Simulation summary

## B₆As₃S (#164)
r2SCAN+rVV10 results
crystal density: 3.63 g cm⁻³
E_coh: 5.14 eV atom⁻¹

## Cu₂GdI₅ (#87)
r²SCAN results
crystal density: 5.43 g cm⁻³
decomposition energy (negative if stable): 73 meV per atom
E_coh: 3.11 eV atom⁻¹

## 2H-MoS₂
r2SCAN+rVV10 results
crystal density: 4.90 g cm⁻³
E_coh: 5.04 eV atom⁻¹
experiment: density 4.9982 g/cm³ (molybdenite, 299 K, X-ray diffraction), cohesive energy 5.13 eV per atom (heats of formation)

## PbCaF₆ (#225)
r²SCAN results
crystal density: 3.74 g cm⁻³
E_coh: 4.17 eV atom⁻¹